Computed values

defect-free Si-O bonding site near the interface of an a-SiO2 film on a-InGaZnO4 (model 2), 2.1 Å into the amorphous SiO2 from interface 1, total charge 0, reaction: Si-O + H2O → Si-OH + H-O by HISS + transition-state theory with a kT/h prefactor (remark: one path at one site in one model; may include a change elsewhere in the stack; not checked against measurements) => log10(k_f/s⁻¹) with zero-point energy correction at 125 °C -8.1, log10(k_f/s⁻¹) with zero-point energy correction at 400 °C 0.7, log10 of the backward rate constant in s⁻¹, including ZPE correction, at 125 °C -0.6, log10 of the backward rate constant in s⁻¹, including ZPE correction, at 400 °C 5.2
β-Si3N4(0001) with a mixed termination of 6.0 NH2 nm⁻² and 6.0 NH nm⁻², etch step (*N)2SiF2 + HCOOH(g) → (*N)SiF2(OCHO) + *NH (HCOOH breaking the Si-N back bond; once the site has reacted with 1 HF; the site also has a dative bond to *NH2), cell area 1.50 nm² by r²SCAN+rVV10 (remark: not checked against measurements) => adsorption energy of the pre-reaction complex (negative if exothermic) -0.88 eV
wurtzite GaN (space group P63mc), Co on Ga's site, in its lowest form at each charge by HSE06 (remark: not checked against measurements) => charge-state transition level (1+/0) referenced to the VBM 0.10 eV, pressure coefficient of the (+1/0) transition level relative to the valence band maximum 0 meV/GPa, pressure derivative of the (+1/0) level depth below the conduction-band minimum 38 meV/GPa
Ga2O3 (amorphous), O atom (of those within 4 Å) whose 1s level changes most at an O vacancy holding one H (charge +1) by r²SCAN ΔSCF (remark: not checked against measurements; a learned potential made the glass; some sites include a lasting rearrangement of the glass) => 1σ spread of the O 1s core-level binding-energy shift over 12 sites 0.53 eV
diamond-cubic Ge, Mn_i by DD-RSH-CAM (remark: a lower state may be missing; a further charge may be stable; this method missed its lab check) => highest thermodynamically stable charge state 2 e, lowest value of q among the stable charge states 0.00 e
4H-SiC (space group P63mc), Zn on Si's site, 4H polytype, charge -1, spin 1/2, on the hexagonal site of Si, about Cs symmetry, nucleus: C with 4 Si at 1.88 to 1.90 Å, 5.99 Å from the atom with the most spin, mean of 2 alike by r²SCAN on HSE06 geometries (remark: in a test radical the isotropic part was over 25% off the all-electron value) => isotropic ¹³C hyperfine coupling constant 6.26 MHz, ¹³C anisotropic hyperfine parameter b (A∥ = a + 2b) 2.94 MHz
monoclinic (P21/c) HfO2 with V on 6.25% of the cation sites and N on 3.12% of the anion sites, stress-free, one quasi-random Hf30V2O62N2 cell by r²SCAN+rVV10 (remark: not checked against measurements) => VRH bulk modulus 189 GPa, Hill-averaged shear modulus 98 GPa
gas-phase reaction Si(CH3)3(OC(CF3)(CHC(CF3)(O))) → Hhfac + Si(CH2)(CH3)2, Hhfac: hexafluoroacetylacetone (enol) by optB88-vdW//PBE0-D3(BJ) (remark: not checked against measurements) => molar reaction enthalpy at 298 K 278.5 kJ/mol
hcp Ru (space group P63/mmc), Co on Ru's site next to a vacancy of Ru, in the lowest form on its migration path by r2SCAN => local magnetic moment on the solute atom 1.7 Bohr magnetons, defect-induced change in total magnetic moment 1.8 Bohr magnetons
freestanding (110)-oriented HfO2 thin film 8 cation layers thick, cut from the ferroelectric orthorhombic Pca2_1 phase, polarization axis c, -3% applied biaxial strain, adsorbate-free by one-shot HSE06 on r²SCAN+rVV10 orbitals and geometries (remark: not checked against measurements; it may have no barrier to the lower form; only metastable; the k-mesh can miss a band edge) => average bulk-based EA of the two surfaces 0.63 eV
diamond cubic Si (space group Fd-3m), F_Si, 1E20 defects/cm3 of charge +1, F relaxes away from the ideal site, phonon scattering by carriers not included by HSE06 (partly with r²SCAN force constants) + T-matrix and Boltzmann transport (remark: the same calculation in r2SCAN missed its lab check on dopants that give free carriers; from a small supercell, whose images affect the defect strongly; rough, as an atom is too loosely held to be harmonic; rough, as it relaxed to another structure than r2SCAN's; that move may be an artifact of one k-point; rough, as its distortion may be an artifact of one k-point) => lattice contribution to thermal conductivity at 300 K including boundary scattering with L_b = 20 nm 11.3 W m-1 K-1, lattice contribution to thermal conductivity at 300 K including boundary scattering with L_b = 100 nm 18.0 W m-1 K-1, lattice contribution to thermal conductivity at 300 K including boundary scattering with L_b = 1000 nm 22.0 W m-1 K-1
polar orthorhombic (Pca21) Hf0.5Zr0.5O2, (001) film at -1% biaxial strain, one quasi-random Hf16Zr16O64 cell, uniform polarization reversal through the tetragonal structure by r²SCAN+rVV10 (remark: not checked against measurements) => polarization reversal barrier 65.2 meV per formula unit, half the switched polarization along c 57.2 μC/cm2
amorphous In-Zn oxide (In:Zn = 1:3), O atom (bonded to 2 In and 2 Zn; 2.85 Å from the defect) at interstitial H (charge -1; as H on metal; nearest metals Zn at 1.6 Å, Zn at 1.9 Å, In at 2.9 Å, Zn at 3.0 Å and Zn at 3.0 Å) by HSE06 on r²SCAN geometries (remark: such values missed their lab check; a learned potential made the glass; usually not the lowest form at this charge; the sign means little, as η is near 1) => ¹⁷O QCC (C_Q) -1.96 MHz
pair of scandium atoms replacing gallium at the 180-degree domain wall on (10-10) in wurtzite GaN, IDB*-type inversion domain wall (zigzag), defect in the 0 charge state at (0.333, 0.667, 0) and (-0.667, -0.333, 0) of the non-polar reference cell, areal defect density 1/99 Å⁻², flat-wall migration by HSE06 on r²SCAN+rVV10 geometries (remark: not checked against measurements) => overall migration barrier of the domain wall past the defect in the easier direction 3.532 eV, E_a for domain-wall motion past the defect (overall, hard direction) 3.532 eV, energy barrier for moving the defect-free domain wall over the same wall area 3.425 eV
In4AsP3 (space group P-43m), interstitial Cl, an ordered alloy by HSE06 => shortest Cl–P separation, defect charge +1 2.12 Å
InGaZnO4 (amorphous), Zn atom (bonded to 5 O; 3.95 Å from the defect) at interstitial H (charge -1; as a hydroxyl; nearest metals Ga at 2.7 Å, In at 2.8 Å, In at 2.8 Å, Zn at 2.9 Å and In at 2.9 Å) by r2SCAN (remark: such values missed their lab check; a learned potential made the glass; it may ionize in a larger cell; metals trap two of the electrons, and in HSE06 such forms are almost never as stable as charge +1) => ⁶⁷Zn quadrupolar coupling constant C_Q 20.1 MHz, EFG asymmetry parameter η 0.40